rev-vdW-DF2//r2SCAN+rVV10 run on a-SiO2 with an OH site density of 4.1 sites/nm², reaction O-H* + Ru(acac)2(CO)2 → O-Ru(acac)(CO)2* + Hacac (Ru(acac)2(CO)2 = bis(acetylacetonato)dicarbonylruthenium) at a full inhibitor layer of (dimethylamino)trimethylsilane (bound by SiMe3(NMe2) + H* → SiC3H9* + C2H7N; 2.8 per nm²), less one molecule per cell,, surface cell area 1.45 nm² (remark: not checked against measurements; one patch of a glass that a learned potential made; the slab has a lower form; the top may be a constrained point on the way into the layer) finished: E_TS − E(separated reactants) = 1.03 eV, ΔE‡ shift of the TS level by the inhibitor (inhibited − uninhibited, best site on each) = 1.17 eV